Compound	System	Functional	Remark	Result
low-cristobalite SiO2(101) carrying 4.9 single (Q³) SiOH groups per 100 Å²	reaction O-Ta(NtBu)(NMe2)2* + H2O → O-Ta(NtBu)(NMe2)(OH)* + HNMe2 (co-reactant's ligand exchange; following O-H* + Ta(NtBu)(NMe2)3 → O-Ta(NtBu)(NMe2)2* + HNMe2; the grafted Ta is bonded to one O of the surface), lateral cell size 1.63 nm²	r²SCAN+rVV10	-	vacuum-aligned highest occupied eigenvalue of the initial slab -5.35 eV; E_LUMO of the slab vs. vacuum (before the step) -1.02 eV; highest occupied level of the slab relative to the vacuum level after the reaction and removal of any gaseous product -5.73 eV; position of the reacted slab's lowest empty electronic state relative to E_vac after release of any product gas -1.17 eV
hydroxylated m-ZrO2(-111) slab carrying 4.5 bridging OH groups per square nanometre	reaction O-AlMe(OiPr)* + H2O → O-Al(OH)(OiPr)* + CH4 (co-reactant's ligand exchange; following O-H* + AlMe2(OiPr) → O-AlMe(OiPr)* + CH4; the grafted Al is bonded to two O of the surface), lateral cell size 1.33 nm²	r²SCAN+rVV10	-	highest occupied level of the slab relative to the vacuum level after the reaction and removal of any gaseous product -6.17 eV; position of the reacted slab's lowest empty electronic state relative to E_vac after release of any product gas -1.74 eV; Δμz per cell (z outward, surface after the step minus surface before, any gaseous product removed) 0.23 e Å
clean InP(001)-2×4 reconstruction with mixed dimers	reaction Bi(CH3)3(g) → Bi(CH3)2* + CH3* (dissociative adsorption; Bi(CH3)2 goes to the In atom and CH3 to the P atom) at the two atoms of one dimer (bare In and bare P), lateral cell size 2.77 nm²	r²SCAN+rVV10	its k-points omit Γ, so the gap may be too wide	vacuum-aligned highest occupied eigenvalue of the initial slab -4.67 eV; E_LUMO of the slab vs. vacuum (before the step) -3.30 eV
hydrogen-passivated Ge(100)-2×1 surface with one hydrogen atom on each dimer atom	etch step (*Ge)2Ge(OH)2 + HF(g) → (*Ge)GeF(OH)2 + *GeH (HF breaking the Ge-Ge back bond; once the site has reacted with 1 H2O), 1.28 nm² slab model	r²SCAN+rVV10	its k-points omit Γ, so the gap may be too wide	pre-reaction highest occupied energy level of the slab with respect to vacuum -4.94 eV; energy of the lowest unoccupied state of the initial slab, referenced to vacuum -3.51 eV
β-Si3N4(10-10) slab capped with 4.5 NH2/nm² and 4.5 NH/nm²	etch step (*N)SiF3 + HCl(g) → *NH + SiClF3(g) (HCl breaking the last Si-N back bond; once the site has reacted with 2 HF; the site also has a dative bond to *NH2), 1.32 nm² slab model	r²SCAN+rVV10	-	pre-reaction highest occupied energy level of the slab with respect to vacuum -4.98 eV; energy of the lowest unoccupied state of the initial slab, referenced to vacuum -0.89 eV; highest occupied energy level of the slab relative to vacuum after the reaction step and removal of any gaseous product -4.73 eV; bottom of the slab's unoccupied states relative to vacuum at the end of the step, with any evolved gas removed -0.75 eV
bare Si0.5Ge0.5(100), with buckled dimers (p(2×2))	etch step CH2F2(g) → CH2F (on 1 Ge) + F (on 1 Si) (CH2F2 breaking its C-F bond), 1.22 nm² cell	r²SCAN+rVV10	its k-points omit Γ, so the gap may be too wide; one random arrangement of the alloy	pre-reaction highest occupied energy level of the slab with respect to vacuum -5.29 eV; energy of the lowest unoccupied state of the initial slab, referenced to vacuum -4.72 eV
amorphous Si2N2O with 1.7 × 10¹⁴ NH2/cm², 3.4 × 10¹⁴ OH/cm² and 3.4 × 10¹⁴ NH/cm²	etch step (*NH)2(*O)Si(OH) + HF(g) + H2O(g) → (*NH)2SiF(OH) + *OH + H2O(g) (HF breaking the Si-O back bond, with H2O as the proton's relay), 1.18 nm² slab cell, reaction at the Si with starting bonds of 1.62 and 1.66 Å to O and 1.70 and 1.73 Å to N, of which the 1.66 Å one is cleaved	r²SCAN+rVV10	its edge-sharing tetrahedra may be unusually reactive; one patch of a glass that a learned potential made; one site of one small amorphous model; the surface is metastable, as it has a lower form	highest occupied energy level of the slab relative to vacuum after the reaction step and removal of any gaseous product -5.97 eV; bottom of the slab's unoccupied states relative to vacuum at the end of the step, with any evolved gas removed -1.54 eV; outward surface dipole change per cell from before to after the step, with any gas-phase product removed -0.24 e Å
Si(110):H (1 H per top Si)	etch step (*Si)(*SiH)2SiCl + Cl2(g) → (*SiH)2SiCl2 + *SiCl (Cl2 breaking the Si-Si back bond), 1.25 nm² slab model	r²SCAN+rVV10	its k-points omit Γ, so the gap may be too wide	pre-reaction highest occupied energy level of the slab with respect to vacuum -5.47 eV; energy of the lowest unoccupied state of the initial slab, referenced to vacuum -3.39 eV; highest occupied energy level of the slab relative to vacuum after the reaction step and removal of any gaseous product -5.78 eV; bottom of the slab's unoccupied states relative to vacuum at the end of the step, with any evolved gas removed -3.69 eV
H-covered Si(001)-2×1, strained by −3.0% in its plane	neutral Ga atom on Si's site, 2.22 nm² cell	r²SCAN+rVV10	its k-points omit Γ, so the gap may be too wide	highest occupied level of the slab (with Ga in the third atomic layer (between the dimer rows), relative to vacuum) -4.92 eV; lowest unoccupied level of the slab (with Ga in the third atomic layer (between the dimer rows), relative to vacuum) -4.80 eV; highest occupied level of the slab (with Ga in the third atomic layer (under a dimer row), relative to vacuum) -4.97 eV; lowest unoccupied level of the slab (with Ga in the third atomic layer (under a dimer row), relative to vacuum) -4.85 eV
clean AlN(10-10) surface	reaction CBr4(g) → CBr3* + Br* (dissociative adsorption; CBr3 goes to the Al atom and Br to the N atom) at two bonded surface atoms (bare Al and bare N), lateral cell size 1.23 nm²	r²SCAN+rVV10	a much lower form of the product may exist; its k-points omit Γ, so the gap may be too wide	highest occupied level of the slab relative to the vacuum level after the reaction and removal of any gaseous product -5.50 eV; position of the reacted slab's lowest empty electronic state relative to E_vac after release of any product gas -3.68 eV